| compound | system | functional | remark | result |
|---|---|---|---|---|
| amorphous oxide of In and Zn in the atomic ratio 1:3 | O atom (bonded to 4 Zn; 2.99 Å from the defect) at interstitial H (charge -1; as a hydroxyl; nearest metals Zn at 2.4 Å, In at 2.5 Å, Zn at 2.6 Å, In at 2.6 Å and Zn at 2.8 Å) | r2SCAN meta-GGA | not checked against measurements; a learned potential made the glass; metals trap two of the electrons, and in HSE06 such forms are almost never as stable as charge +1; includes a lasting rearrangement of the glass; without the cell's charged background, about 0.2 eV higher per unit of positive charge; with the core hole its sign may differ | O 1s binding energy shift in the initial-state approximation, relative to the O mean in the pristine film -0.09 eV; initial-state contribution to the O 1s binding energy shift, referenced to the same atom with no defect present 0.32 eV |
| low-density non-crystalline InGaZnO4 (mass density 5.53 g/cm³) | O atom (bonded to 1 In and 2 Zn; 3.83 Å from the defect) at interstitial H (charge +1; as a hydroxyl; nearest metals Zn at 2.4 Å, Ga at 2.6 Å, Ga at 2.6 Å, In at 3.1 Å and Zn at 3.2 Å) | r2SCAN meta-GGA | not checked against measurements; a learned potential made the glass; without the cell's charged background, about 0.2 eV higher per unit of positive charge; with the core hole its sign may differ | O 1s binding energy shift in the initial-state approximation, relative to the O mean in the pristine film 0.06 eV; initial-state contribution to the O 1s binding energy shift, referenced to the same atom with no defect present 0.00 eV |
| amorphous oxide of In and Ga in the atomic ratio 1:5 | O atom (bonded to 3 In; 2.66 Å from the defect) at interstitial H (charge -1; as H on metal; nearest metals Ga at 1.5 Å, Ga at 2.8 Å, Ga at 3.1 Å, Ga at 3.3 Å and In at 3.4 Å) | r2SCAN meta-GGA | not checked against measurements; a learned potential made the glass; usually not the lowest form at this charge; without the cell's charged background, about 0.2 eV higher per unit of positive charge; with the core hole its sign may differ | O 1s binding energy shift in the initial-state approximation, relative to the O mean in the pristine film -0.09 eV; initial-state contribution to the O 1s binding energy shift, referenced to the same atom with no defect present -0.12 eV |
| amorphous InGaZnO_x (In/Ga/Zn molar ratio 3/2/1) | O atom (neighbours Ga at 2.00 Å (which has 5 O), In at 2.06 Å (6 O), In at 2.11 Å (6 O), In at 2.20 Å (6 O)), quenched structure 2, no defects | r2SCAN meta-GGA | not checked against measurements; a learned potential made the glass | O 1s binding energy shift in the initial-state approximation, relative to the O mean in the pristine film 0.07 eV |
| amorphous InGaZnO_x (In/Ga/Zn molar ratio 4/2/3) | O atom (bonded to 1 Ga and 3 Zn; 3.73 Å from the defect) at an O vacancy (charge +2; the missing O was bonded to 2 In, 1 Ga and 1 Zn; nearest metals Ga at 2.0 Å, In at 2.1 Å, In at 2.5 Å, Zn at 2.6 Å and Zn at 3.2 Å) | r2SCAN meta-GGA | not checked against measurements; a learned potential made the glass; without the cell's charged background, about 0.2 eV higher per unit of positive charge; with the core hole its sign may differ | O 1s binding energy shift in the initial-state approximation, relative to the O mean in the pristine film 0.25 eV; initial-state contribution to the O 1s binding energy shift, referenced to the same atom with no defect present 0.12 eV |
| amorphous oxide of In and Zn in the atomic ratio 2:1 | O atom (bonded to 4 In; 3.49 Å from the defect) at an O vacancy holding two H (charge +2; as one H on metal and a hydroxyl; the missing O was bonded to 4 In; nearest metals In at 2.1 Å, In at 2.2 Å, In at 2.7 Å, In at 3.1 Å and In at 3.5 Å) | r2SCAN meta-GGA | not checked against measurements; a learned potential made the glass; without the cell's charged background, about 0.2 eV higher per unit of positive charge; with the core hole its sign may differ | O 1s binding energy shift in the initial-state approximation, relative to the O mean in the pristine film -0.02 eV; initial-state contribution to the O 1s binding energy shift, referenced to the same atom with no defect present 0.25 eV |
| amorphous InGaZnO_x (In/Ga/Zn molar ratio 1/3/6) | O atom (bonded to 2 In, 1 Ga and 1 Zn; 3.51 Å from the defect) at an O vacancy (charge +2; the missing O was bonded to 1 Ga and 3 Zn; nearest metals Zn at 2.1 Å, Zn at 2.4 Å, Ga at 2.5 Å, Ga at 2.9 Å and Zn at 3.2 Å) | r2SCAN meta-GGA | not checked against measurements; a learned potential made the glass; the structure isn't a minimum in HSE06; includes a lasting rearrangement of the glass; without the cell's charged background, about 0.2 eV higher per unit of positive charge; with the core hole its sign may differ | O 1s binding energy shift in the initial-state approximation, relative to the O mean in the pristine film -0.09 eV; initial-state contribution to the O 1s binding energy shift, referenced to the same atom with no defect present -0.08 eV |
| amorphous In-Ga-Zn oxide (In:Ga:Zn = 5:1:3) | O atom (neighbours Ga at 1.86 Å (which has 4 O), In at 2.10 Å (5 O), In at 2.27 Å (6 O); 2.73 Å from the defect) at an O vacancy (charge +2; the missing O was bonded to 1 In, 1 Ga and 2 Zn; nearest metals Zn at 2.0 Å, Zn at 2.3 Å, In at 2.6 Å, Ga at 2.9 Å and Ga at 3.2 Å) | r2SCAN meta-GGA | not checked against measurements; a learned potential made the glass; includes a lasting rearrangement of the glass; without the cell's charged background, about 0.2 eV higher per unit of positive charge; with the core hole its sign may differ | O 1s binding energy shift in the initial-state approximation, relative to the O mean in the pristine film -0.18 eV; initial-state contribution to the O 1s binding energy shift, referenced to the same atom with no defect present -0.69 eV |